Simulation summary

CrNb3S6 (P6322), neutral N interstitial, 40-atom cell by DFT (LDA) → mean density of states in a window of roughly ±0.4 eV centred on EF 0.328 states/eV per atom, spin polarization near EF 27.21 %, total spin magnetic moment of the cell 10.93 Bohr magnetons, highest spin moment of any atom 2.447 Bohr magnetons
MoTaS4 (#187), Sb replacing S (next to 3 Ta), 1 in 16 by optB88-vdW → mean density of states in a window of roughly ±0.4 eV centred on EF 0.314 states/eV per atom
Cd4Mg2S3Se3 (#164) by MS2 (remark: doubtful: the average over energy may be far from the value at the Fermi level itself, and can even change the other way) → mean density of states in a window of roughly ±0.4 eV centred on EF 0.045 states/eV per atom
Co3PdGeSi3 (#146), Sb replacing Ge, 1 in 4 by DFT (r2SCAN) → mean density of states in a window of roughly ±0.4 eV centred on EF 0.389 states/eV per atom
PdNiSi (#157) by DFT (PBE) → mean density of states in a window of roughly ±0.4 eV centred on EF 0.233 states/eV per atom
GeSi3C3Sn (#8), P replacing Si (next to 4 C), 16.7% P by DFT (PBEsol) → mean density of states in a window of roughly ±0.4 eV centred on EF 0.179 states/eV per atom
ZrTiPt2Si4 (#6) by DFT (r2SCAN) → mean density of states in a window of roughly ±0.4 eV centred on EF 0.423 states/eV per atom
SrLaFe2O6 (#155) by DFT (PBEsol) → mean density of states in a window of roughly ±0.4 eV centred on EF 0.348 states/eV per atom, spin polarization near EF -53.69 %, highest spin moment of any atom 2.450 Bohr magnetons